{"formula": "SrGe7N10", "sg": "Pc, no. 7", "xc": "hybrid DFT (HSE06)", "computed Eg (direct) [eV]": 3.84, "computed electronic band gap Eg with SOC included [eV]": 3.72}
{"formula": "BeZnS2", "sg": "P-4m2, no. 115", "xc": "hybrid DFT (HSE06)", "computed Eg (direct) [eV]": 4.19, "computed electronic band gap Eg with SOC included [eV]": 4.08}
{"formula": "Pu3PaTl3Se8", "sg": "R-3m, no. 166", "xc": "hybrid DFT (HSE06)", "computed Eg (direct) [eV]": 2.01}
{"formula": "Rb7DyFe6O34P8", "sg": "P-1, no. 2", "xc": "hybrid DFT (HSE06)", "remark": "4f levels left out", "computed Eg (direct) [eV]": 3.77}
{"formula": "NbNpTlO6", "sg": "P-31c, no. 163", "xc": "hybrid DFT (HSE06)", "computed Eg (direct) [eV]": 2.88}
{"formula": "TiV3(PO4)6", "sg": "R3", "xc": "hybrid DFT (HSE06)", "computed Eg (direct) [eV]": 2.07}
{"formula": "NaCr(CO3)(SO4)", "sg": "P21", "xc": "hybrid DFT (HSE06)", "computed Eg (direct) [eV]": 4.91}
{"formula": "AgK2Fr3Sb2", "sg": "R-3m, no. 166", "xc": "hybrid DFT (HSE06)", "computed Eg (direct) [eV]": 1.71, "computed electronic band gap Eg with SOC included [eV]": 1.18, "computed smallest direct gap including spin–orbit coupling (SOC) [eV]": 1.51}
{"formula": "FeB12H12", "sg": "P-1, no. 2", "xc": "r2SCAN+rVV10", "computed Eg (direct) [eV]": 1.03}
{"formula": "ZrTiI6", "sg": "C2/m", "xc": "hybrid DFT (HSE06)", "computed Eg (direct) [eV]": 1.41, "computed electronic band gap Eg with SOC included [eV]": 1.35}
{"formula": "Zn2Na2Si2O7", "sg": "Ama2, no. 40", "xc": "hybrid DFT (HSE06)", "computed Eg (direct) [eV]": 5.60, "computed electronic band gap Eg with SOC included [eV]": 5.31}
{"formula": "PuBi2TlO8", "sg": "C2/m, no. 12", "xc": "hybrid DFT (HSE06)", "computed Eg (direct) [eV]": 1.34}